DFT results

With r2SCAN on r2SCAN+rVV10 geometries, we obtain for a Cl atom (bonded to O of the surface) of reacted Cl2 (split into Cl (on Hf) and Cl (on O)) on bare monoclinic HfO2(001) (coverage 0.95 per nm²) (remark: the surface is metastable, as it has a lower form; other products may be lower) a ground-state QTAIM charge of Cl of 0.17 e.